At the PBEsol level, the band of the Ge-Si stretch of Si bonded to three Cl and Ge (mixed with the skeletal bend at Si bonded to three Cl and Ge; symmetric Si-Cl stretch of Cl bonded to Si; one mode per cell) at the reacting site after the step SiCl2(g) + Cl* → SiCl3* (at a surface Ge atom next to Ge) on Cl-covered Si(001)-2×1 (2.4 nm² cell) (remark: the product may have lower forms) shows a wave number (harmonic) of 314 cm-1.